Calculated properties

Task: estimate the PW6B95-D3(BJ)//ωB97X-D3(BJ) result for gaseous Mo(HCOO)(OH)Br2 (remark: the singlet is spin-contaminated, so the true gap may be twice this).
Answer: E_S − E_T 33.3 kJ/mol

Task: estimate the HSE06 on r²SCAN geometries result for bulk SnO2 (P42/mnm) in which Sb substitutes for 6.25 mol% of the Sn (dopant density 1.7×10²¹ cm⁻³) (neutral dopants in a periodic supercell, undoped r2SCAN lattice parameters, without SOC) (remark: not checked against measurements).
Answer: doped-to-undoped band velocity ratio at the Fermi surface, corrected for supercell band folding 1.03, spectral weight of the unfolded band at the Fermi surface 91 %, contribution of antimony orbitals to the band on the Fermi surface (FS) 11 % and projection of the pristine host band onto the atom the dopant replaces, at the Fermi surface 3.3 %

Q: What does unimolecular rate theory on CCSD(T)//PBE0-D3(BJ) give for gaseous Ru(tmm)(CO)3 (10 Pa in 100 Pa of N2, tmm: trimethylenemethane) (remark: the same calculation in ωB97M-V missed its lab check on main-group rates)?
A: The log10 of an upper bound on the summed rates of all one-step unimolecular decomposition channels in s⁻¹ at 100 °C is -6.9, the log10 of an upper bound on the summed rates of all one-step unimolecular decomposition channels in s⁻¹ at 200 °C is -1.5, the log10 of an upper bound on the summed rates of all one-step unimolecular decomposition channels in s⁻¹ at 300 °C is 2.0, the log10 of an upper bound on the summed rates of all one-step unimolecular decomposition channels in s⁻¹ at 400 °C is 4.3 and the lower bound on decomposition temperature T_dec, defined by a total one-step unimolecular rate of 0.01 s⁻¹ is 190 °C.

Task: estimate the rev-vdW-DF2 on r²SCAN+rVV10 geometries result for one Re atom on free-standing pristine monolayer 1T-HfSe2 (remark: not checked against measurements).
Answer: through-plane migration barrier across the sheet from the landing site 1.13 eV

Q: What does ωB97M-V//ωB97X-D3(BJ) give for the gas-phase dissociation CF2=CFCH=CH2⁺ → CH2CHCFCF + F⁺ (parent molecule: 1,1,2-trifluoro-1,3-butadiene) (remark: not checked against measurements)?
A: The dissociation energy D_0 is 14.24 eV.

Q: What does r²SCAN give for a Ga atom (neighbours O at 1.92, 1.95, 1.98, 2.07, 2.09 and 2.22 Å; nearest metal Zn at 2.97 Å) in InGaZnO4 (amorphous) (quenched structure 6, no defects) (remark: not checked against measurements; a learned potential made the glass)?
A: The Ga 1s binding energy shift in the initial-state approximation, relative to the Ga mean in the pristine film is 0.15 eV.

Task: estimate the LAK on r²SCAN geometries result for an O atom (bonded to 3 Ga; 3.14 Å from the defect) at an O vacancy (charge +2; the missing O was bonded to 4 Ga; nearest metals Ga at 1.9 Å, Ga at 2.1 Å, Ga at 2.4 Å, Ga at 2.6 Å and Ga at 3.1 Å) in amorphous Ga2O3 (remark: such values missed their lab check; a learned potential made the glass).
Answer: C_Q(¹⁷O) 5.01 MHz

Task: estimate the B2GP-PLYP-D3(BJ)//ωB97X-D3(BJ) result for the gas-phase ion-pair formation e⁻ + Si(tBu)F2 → Si(tBu)F⁺ + F⁻ + e⁻ (remark: not checked against measurements).
Answer: 0 K thermochemical threshold energy 9.87 eV

Q: What does optB86b-vdW give for a stack of α-In2Se3-type Ga2Se3 (fourfold side down), α-In2Se3-type Ga2Se3 (fourfold side down) and α-In2Se3-type Ga2Se3 (fourfold side up) (bottom to top) in AbBcA BcCaB CbAaC stacking (sites labeled bottom to top, uppercase for anions and lowercase for cations) (remark: not checked against measurements; rough, as the gap is nearly or fully closed)?
A: The E_VBM − E_vac (top side) is -4.949 eV and the E_CBM w.r.t. the vacuum above the top surface is -4.890 eV.

Task: estimate the harmonic transition-state theory on rev-vdW-DF2 result for the dissociation of adsorbed CH2N into adsorbed CH2 and N on Ir(111) (remark: this method missed its lab check on barriers).
Answer: log10 k_f(200 °C) in s⁻¹ -3.0, log10 k_f(300 °C) in s⁻¹ -0.1, log10 k_f(400 °C) in s⁻¹ 2.0 and log10 of the backward rate constant in site⁻¹ s⁻¹ at 300 °C and unit coverages 0.1

Task: estimate the HSE result for the complex formed by an aluminum dopant on a hafnium site and hydrogen in an interstitial position in baddeleyite-type hafnia (+1 charge state, S = 1/2, symmetry close to C1) (remark: a lower, rearranged state exists).
Answer: net spin magnetization summed over all Al sites 0.00 electrons, net spin magnetization summed over all H sites 0.00 electrons, net spin magnetization summed over all Hf sites -0.03 electrons and net spin magnetization summed over all O sites 1.03 electrons

Task: estimate the r²SCAN ΔSCF on HSE06 geometries result for an O atom (bonded to 2 Si at 1.59 to 1.67 Å with an angle of 138°; 3.4 Å from the defect's centre; 0.8 Å into the amorphous SiO2 from the Si0.75Ge0.25/SiO2 interface at the channel's lower face) at a Si dangling bond (backed by two Ge and one Si) (charge -1; 0.3 Å into the Si0.75Ge0.25 from the Si0.75Ge0.25/SiO2 interface at the channel's lower face) in a stack of HfO2/SiO2/Si0.75Ge0.25(001) (channel strained to Si) (remark: atoms' shifts narrowly missed their lab check; one small model of the interface; the alloy is an ordered stand-in).
Answer: O 1s core-level shift (CLS) referenced to the same atom in the defect-free cell -0.48 eV

Task: estimate the HSE06-D3(BJ)//r²SCAN+rVV10 result for the reaction O-H* + SnCl4 → O-SnCl3* + HCl (first ligand exchange) on hydroxylated rutile SnO2(110) with 4.7 terminal and 4.7 bridging OH groups per nm² (surface supercell of 1.29 nm²) (remark: not checked against measurements; sensitive to the slab's thickness).
Answer: E_ads before reaction (negative = bound) -1.13 eV, energy of reaction between isolated reactants and isolated products 0.06 eV, reaction energy at the most stable site found, from separated reactants to separated products -0.15 eV, ΔE_rxn from the separated reactants to the adsorbed products, prior to desorption -0.45 eV and energy cost of desorbing the gaseous product from the surface 0.51 eV

Q: What does HSE06 on r²SCAN geometries give for B on C's site at the extrinsic stacking fault on (111) in SiC (space group F-43m) (charge -1) (remark: not checked against measurements)?
A: The dopant segregation energy at the site closest to the fault plane, taken from the side of the polar fault with the lower dopant energy, negative values meaning segregation is favored is 0.089 eV and the minimum segregation energy over sites near the planar fault, for the side of the polar fault on which the defect has the lower energy, negative if bound to the fault is -0.037 eV.

Q: What does r²SCAN+rVV10 give for the etch step (*N)SiF3 + HF(g) + HF(g) → *NH + HF(g) + SiF4(g) (HF breaking the last Si-N back bond, with a second HF as the proton's relay; once the site has reacted with 2 HF) on amorphous Si3N4 with 4.3 F and 4.3 NH per nm² (at the Si that starts bonded to F at 1.57, F at 1.57, F at 1.58 and N at 1.68 Å, whose 1.68 Å bond breaks, 1.16 nm² cell) (remark: this method missed its lab check on barriers; a higher saddle may lie on the way; its edge-sharing tetrahedra may be unusually reactive; one patch of a glass that a learned potential made; one site of one small amorphous model; the reference surface relaxed to a lower form; the surface is metastable, as it has a lower form)?
A: The energy of the transition state with respect to the infinitely separated reactants is -0.09 eV and the reverse barrier from the adsorbed products is 1.11 eV.

Q: What does ωB97X-D3(BJ) give for gaseous Nb(OH)3 (name: trihydroxoniobium) (remark: a ground state's spin is unsure)?
A: The r(Nb-O) (center to ligand) is 1.859 Å and the angle between two Nb–O bonds is 120 degrees.